DFT results

compound; symmetry; system; method; remark; result
Zn4SeS3; P-43m, cubic; palladium interstitial (Pd_i), alloy with ordered site occupancies; HSE06; "a lower state may be missing; this method missed its lab check on levels"; "zero-phonon line for electron capture in charge state +1 2.07 eV; reorganisation energy λ for electron capture by a centre of charge +1 0.73 eV; emission maximum assuming radiative electron capture by a center of charge +1 1.34 eV; spectral width of the emission at T = 300 K (e⁻ capture, initial q = +1) 0.47 eV"
OH-terminated α-cristobalite SiO2(101) with 4.9 single Si-OH groups per nm²; -; "band of the O-H stretch of weakly hydrogen-bonded OH bonded to Si (the higher in wavenumber of 2 such; one mode per cell) at the reacting site before the step O-HfBr3* + H → O-HfBr2* + HBr (earlier: HfBr4 binds at O-H and loses Br as HBr), 1.6 nm² per periodic cell"; r2SCAN+rVV10; not checked against measurements; I_IR per cell (E ⊥ surface) 93 km/mol
m-HfO2(001) (hydroxylated, 7.6 bridging OH per nm²); -; ordered monolayer of the aminosilane C22H49NSi (O-H* + R-SiMe2(NMe2) → O-SiMe2R* + HNMe2, R = octadecyl), surface density 2.53 molecules per nm², 2 in each cell; r2SCAN+rVV10 on rev-vdW-DF2 geometries; not checked against measurements; reaction energy per molecule relative to the uncoated surface and gas-phase molecules (negative = favorable) -2.11 eV
α-TeO2; P4_12_12, tetragonal; manganese at the tellurium position (MnTe); DD-RSH-CAM; this method missed its lab check on levels; spectral width of the emission at T = 300 K (e⁻ capture, initial q = -1) 0.88 eV
initially bare α-MoO3(010), after replacing 0.8 O per nm² by S; -; 1.29 nm² slab cell; r2SCAN+rVV10; the slab may be too thin; "HOMO level of the slab's upper half relative to vacuum -8.29 eV; lowest unoccupied state in the upper half of the slab, referenced to the vacuum level -6.36 eV"
GaN; -; silicon–lithium complex (SiGa–LiGa), charge +1, spin 1, about C1 symmetry, nucleus: Li with 4 N at 1.93 to 2.31 Å, part of the defect, 2.23 Å from the atom with the most spin; HSE06; -; "a_iso(⁷Li) -4.51 MHz; dipolar HFCC A_dip of ⁷Li (A∥ = A_iso + 2A_dip) -1.53 MHz; C_Q(⁷Li) 0.42 MHz; EFG asymmetry (V_xx − V_yy)/V_zz 0.30; Voronoi spin population of the atom 0.061 electrons; net s-electron spin within the atom's projector augmented-wave sphere -0.001 electrons"
Si–N bond cleavage in SiF3-NHCH3 (a cluster model of SiCN) by OH⁻ in aqueous solution; -; explicit solvation by 3 further H2O, 1 mol dm⁻³ etchant, by an associative mechanism; PBE0-D3(BJ)/SMD//B3LYP-D4; "this method missed its lab check; the change with temperature is unreliable; ωB97M-V's Si-N barriers are far below those from measured etch rates"; log10 of the per-bond transition state theory rate in s⁻¹ at 80 °C in 1 M etchant 5.3
amorphous In-Zn oxide (In:Zn = 2:1); -; "O atom (bonded to 4 Zn; 3.66 Å from the defect) at interstitial H (charge +1; as a hydroxyl; nearest metals In at 2.6 Å, In at 2.7 Å, In at 3.0 Å, In at 3.1 Å and In at 3.1 Å)"; LAK on r2SCAN geometries; "such values missed their lab check; a learned potential made the glass; includes a lasting rearrangement of the glass"; oxygen-17 quadrupolar coupling C_Q 1.73 MHz
Ca on Ga's site with added H near the interface of Si3N4 on the polar faces of GaN; -; 3.0 Å inside GaN from interface 1, Si3N4/GaN on the (0001) Ga face; r2SCAN; "one site in one model; its depth differs with its charge; not checked against measurements"; "H passivation (binding) energy vs. interstitial H at 4.9 Å depth in GaN, E_F − E_VBM = 0 in GaN, positive if bound 1.63 eV; ΔE_b (positive if bound) with respect to H_i 4.9 Å deep in the GaN, E_F at midgap(GaN) 1.63 eV; E_bind(H) w.r.t. H_i 4.9 Å into GaN, positive if bound, E_F at CBM(GaN) 1.63 eV"
one Cl atom replacing one O atom in amorphous In-Ga-Zn oxide (In:Ga:Zn atomic ratio 1:3:2); -; parent site O, CN = 4: Ga (1.82 Å), Zn (1.99, 2.00, 2.02 Å); HSE06 (relaxed in HSE06); "a learned potential made the glass; not checked against measurements; one site in one model; one of its charges may have a lower form; includes a lasting rearrangement of the glass"; (+/-) level's depth below the conduction band minimum -0.25 eV
Tm-doped polar orthorhombic Hf0.5Zr0.5O2 (Pca2₁) with Tm on 12.5% of cation sites and charge-compensating vacancies on 3.12% of O sites; -; σ = 0, Hf14Zr14Tm4O62 SQS (one configuration), lowest path found for P reversal of 32 f.u., no constraint on the path; HSE06 on r2SCAN+rVV10 geometries; not checked against measurements; energy barrier to polarisation reversal, ΔE_b 36.1 meV per formula unit
amorphous Zr2Al2O7; -; one Ar atom, at one cell's bottleneck, in a ring of 6 Zr and 6 O atoms, centred 1.05 Å from the nearest atom of the undisturbed glass, closest contact Ar to O 2.49 Å, at the transition state; r2SCAN+rVV10; "a learned potential made the glass; bonds of the glass change; one of the path's saddles is unconfirmed, so the barrier may be too low; a lower path may be missing"; "harmonic vibrational frequency of the guest's highest mode with the glass atoms frozen 350 cm⁻¹; 2nd highest harmonic frequency of the guest (host atoms fixed) 260 cm⁻¹"
Mn at the coincidence interface of Ir(111) with bcc Ta(110); -; one solute atom per 0.77 nm², matched at 6:5 surface cells, rotated by 19.5°, Ta strained by 0.8% and -1.3%; RPBE; "not checked against measurements; an idealized interface, with no sites tried inside the Ta"; segregation energy at the preferred site with respect to the substitutional position in bulk Ir (negative = exothermic) -0.02 eV
the reaction CH3OH* + Cl* → CH3O* + HCl* on Mo(110) precovered with 8.9 Cl per nm²; -; 1.12 nm² cell; harmonic transition-state theory on RPBE//rev-vdW-DF2; "the layer rearranges into a higher form than its reference, and a lower one may exist; the saddle has no imaginary mode on a rigid slab"; log10 of the reverse rate constant in s⁻¹ at 300 °C, per site at unit coverages 0.9
reaction Rh(MeCp)(chd)* → Rh(cyclo[CH2CHCHCHCHCH])(MeCp)* + H* on Rh(111) precovered with 7.6 O per nm²; -; 1.57 nm² cell, chd: 1,3-cyclohexadiene; rev-vdW-DF2; "this method missed its lab check on clean surfaces' barriers; the layer has a lower arrangement that the search missed; the layer rearranges into a higher form than its reference, and a lower one may exist; the search may have missed a lower arrangement of the layer; any barrier to entering the layer is left out"; E_TS relative to the gas-phase reactant -0.54 eV
beta-Ga2O3; -; vacancy–sulfur complex (VO–SO), at O sites with 3 Ga neighbors (average 1.91 Å) and 3 Ga neighbors (average 1.91 Å), spin moment 1 μB in the +1 charge state and 0 μB in the 0 charge state, with the 0 charge state in a metastable structure; HISS; "one charge is never the lowest (negative U); one vibration describes it poorly; the host also self-traps holes; such values missed their lab check"; photoluminescence linewidth at 0 K for recombination of a valence-band hole with the defect in charge state 0 0.51 eV